First-principles data

crystal; system; theory; remark; result
the reaction cyclo[CH(SiCl3)CHCHCHCH]* → (Cp)* + SiCl3* on Si-terminated tetragonal MoSi2(112); -; harmonic transition-state theory on rev-vdW-DF2; "this method missed its lab check on barriers; the surface itself rearranges; the saddle is mainly another motion than the bond's breaking"; log₁₀(k_−1/s⁻¹), reverse step, per site with θ = 1 for each reacting adsorbate, T = 300 °C -1.7
reaction IrCp(CO)2* + O* → Ir(cyclo[CCHCHCHCH])(CO)2* + OH* on Ir(211); -; harmonic transition-state theory on optB88-vdW//rev-vdW-DF2; the same calculation in rev-vdW-DF2 missed its lab check on barriers; log₁₀(k_−1/s⁻¹), reverse step, per site with θ = 1 for each reacting adsorbate, T = 300 °C -9.4
the reaction SiHOCH3* → CH3O* + SiH* on Si-terminated TaSi2(10-12); -; harmonic transition-state theory on RPBE//rev-vdW-DF2; -; log₁₀(k_−1/s⁻¹), reverse step, per site with θ = 1 for each reacting adsorbate, T = 300 °C 8.8
dissociation of adsorbed WOBr4 into adsorbed WOBr3 and Br on W(110); -; harmonic transition-state theory on optB88-vdW//rev-vdW-DF2; "the same calculation in rev-vdW-DF2 missed its lab check on barriers; a bond is so stretched that an adsorbate may be little more than its pieces; no saddle, as the path falls straight to the products; a reactant or product has no intact minimum"; log₁₀(k_−1/s⁻¹), reverse step, per site with θ = 1 for each reacting adsorbate, T = 300 °C 3.0
reaction AlH(Me-amd)* → Al(Me-amd)* + H* on Al/Co-terminated CoAl(110); Me-amd: N,N'-dimethylacetamidinate; harmonic transition-state theory on rev-vdW-DF2; this method missed its lab check on barriers; log₁₀(k_−1/s⁻¹), reverse step, per site with θ = 1 for each reacting adsorbate, T = 300 °C 12.2
the reaction HCl* → Cl* + H* on Mo(110) precovered with 8.9 Cl per nm²; 1.12 nm² cell; harmonic transition-state theory on optB88-vdW//rev-vdW-DF2; "the same calculation in rev-vdW-DF2 missed its lab check on clean surfaces' barriers; the layer rearranges into a higher form than its reference, and a lower one may exist; the barrier may be too high, as the path starts above the reactants' lowest state"; log₁₀(k_−1/s⁻¹), reverse step, per site with θ = 1 for each reacting adsorbate, T = 300 °C 3.2
surface reaction SiCl2SiCl3(a) → SiCl3(a) + SiCl2(a) on (Sc,Si)-terminated ScSi(010) in the c < a < b axis convention; -; harmonic transition-state theory on RPBE//rev-vdW-DF2; "the program warned about an electronic state; only an estimate, as no saddle converged; further bonds break past the saddle"; log₁₀(k_−1/s⁻¹), reverse step, per site with θ = 1 for each reacting adsorbate, T = 300 °C 2.1
conversion of cyclo[C(CH2CH3)(SiI)CHCHCHCH](ads) to EtCp(ads) and SiI(ads) on δ-Ni2Si(100) terminated by nickel (cell setting b < a < c); -; harmonic transition-state theory on rev-vdW-DF2; "this method missed its lab check on barriers; a bond is so stretched that an adsorbate may be little more than its pieces; only an estimate, as no saddle converged"; log₁₀(k_−1/s⁻¹), reverse step, per site with θ = 1 for each reacting adsorbate, T = 300 °C 3.6
the reaction CHCCCHC* → CHCC* + CHC* on Si-terminated C49-TiSi2(021) (axes a < c < b); -; harmonic transition-state theory on r2SCAN+rVV10//rev-vdW-DF2; the same calculation in rev-vdW-DF2 missed its lab check on barriers; log₁₀(k_−1/s⁻¹), reverse step, per site with θ = 1 for each reacting adsorbate, T = 300 °C 4.2
SiH3OCH3* → SiH2OCH3* + H* on the Si-terminated NbSi2(10-12) surface; -; harmonic transition-state theory on optB88-vdW//rev-vdW-DF2; "the same calculation in rev-vdW-DF2 missed its lab check on barriers; the surface itself rearranges"; log₁₀(k_−1/s⁻¹), reverse step, per site with θ = 1 for each reacting adsorbate, T = 300 °C 7.0
reaction N2* → 2 N* on Si-terminated CoSi2(111) precovered with 16.1 Si per nm²; lateral cell area: 1.12 nm²; harmonic transition-state theory on rev-vdW-DF2; "this method missed its lab check on clean surfaces' barriers; the surface itself rearranges; the products may have a lower form, or attract"; log₁₀(k_−1/s⁻¹), reverse step, per site with θ = 1 for each reacting adsorbate, T = 300 °C 2.3
reaction Mo((CH3)3CN)(NH3)* → Mo((CH3)3CN)* + NH3* on Mo/N-terminated β-Mo2N(001); -; harmonic transition-state theory on rev-vdW-DF2; "this method missed its lab check on barriers; the program warned about an electronic state"; log₁₀(k_−1/s⁻¹), reverse step, per site with θ = 1 for each reacting adsorbate, T = 300 °C 6.1
reaction cyclo[CH(CH(CH3)2)CH2CH2CH(CH3)CH2CH2]* → cyclo[C(CH(CH3)2)CH2CH2CH(CH3)CH2CH2]* + H* on Ru(10-11); -; harmonic transition-state theory on RPBE//rev-vdW-DF2; a lower path, on which other bonds change too, may exist; "log₁₀(k_−1/s⁻¹), reverse step, per site with θ = 1 for each reacting adsorbate, T = 300 °C 1.0; log10 of the reactive sticking probability at 300 °C -22.0"
the reaction hfac* + H2O2* → Hhfac* + OOH* on Rh(111); Hhfac: hexafluoroacetylacetone (enol), hfac: hexafluoroacetylacetonate; harmonic transition-state theory on r2SCAN+rVV10//rev-vdW-DF2; "the same calculation in rev-vdW-DF2 missed its lab check on barriers; a bond is so stretched that an adsorbate may be little more than its pieces; the slab's lower magnetic state isn't used"; log₁₀(k_−1/s⁻¹), reverse step, per site with θ = 1 for each reacting adsorbate, T = 300 °C 9.6
surface reaction Al(C2H5)2* + Ti(CH3)Cl3* → Al(C2H5)2Cl* + Ti(CH3)Cl2* on the Al-terminated γ-TiAl(110) surface; -; harmonic transition-state theory on RPBE//rev-vdW-DF2; "may include the slab's own magnetism; a reactant or product has no intact minimum"; log₁₀(k_−1/s⁻¹), reverse step, per site with θ = 1 for each reacting adsorbate, T = 300 °C 7.4
WBr5(a) → WBr4(a) + Br(a) on the Si-terminated (112) face of the tetragonal polymorph of WSi2; -; harmonic transition-state theory on r2SCAN+rVV10//rev-vdW-DF2; "the same calculation in rev-vdW-DF2 missed its lab check on barriers; the surface itself rearranges; the barrier may be too low, as DFT didn't follow the whole path"; log₁₀(k_−1/s⁻¹), reverse step, per site with θ = 1 for each reacting adsorbate, T = 300 °C 7.2